## HfC (No. 225), Cl at an interstitial site, another low site, Cl takes a site of C and pushes that atom out, Cl next to 6 Hf and 6 C, host C displaced off the lattice sites, 0.04 Å from the nearest ideal C site
r2SCAN results
minimum Cl-Hf distance: 2.52 angstrom
minimum Cl-C distance: 2.77 angstrom